DFT results

r²SCAN-D4/SMD//B3LYP-D4 with no outer waters predicts that the complexation equilibrium [Y(C2H4NO2)(H2O)6]²⁺ + C2H4NO2⁻ ⇌ [Y(C2H4NO2)2(H2O)4]⁺ + 2 H2O in water (ligand, in any protonation state: glycinate) (remark: the same calculation in ωB97M-V/SMD missed its lab check; the method's mean absolute error on like measurements is 10.1 log units) has a log stability constant (log₁₀ K) at 25 °C of 9.7.
r2SCAN gives an In atom (bonded to 5 O; to 6 O without the defect; 2.49 Å from the defect) at an O vacancy with one H 2.5 Å away (charge -1; as H on metal; the missing O was bonded to 2 In and 2 Zn; the metals nearest to the vacant site are In at 1.6 Å, In at 1.9 Å, In at 2.5 Å, Zn at 2.5 Å and Zn at 2.8 Å) in amorphous In-Ga-Zn oxide (In:Ga:Zn = 5:1:6) (remark: such values missed their lab check, which had only other elements; a learned potential made the glass; it may ionize in a larger cell; metals trap two of the electrons, and in HSE06 such forms are almost never as stable as charge +1; includes a lasting rearrangement of the glass; the sign means little, as η is near 1) a C_Q (e²qQ/h) of ¹¹⁵In of 134 MHz and an EFG tensor asymmetry of 0.94.